At the r²SCAN+rVV10 level, OsNaRbCl₆ (space group C2) shows a hole eff. mass (a direction) of 3.1 m_0.
According to r²SCAN+rVV10, KYbAsS4 (space group P21/m) has a mean atomic volume of 25.0 Å³ per atom.